{"compound": "TaRhIr2", "space_group": "P4/mmm", "method": "PBEsol", "ρ_calc [g/cm³]": 19.11, "⟨d_NN⟩ [Å]": 2.736, "cell parameter a [Å]": 3.879, "c [Å]": 3.860, "average distance from the Ir site to its 12 nearest neighbors [Å]": 2.738}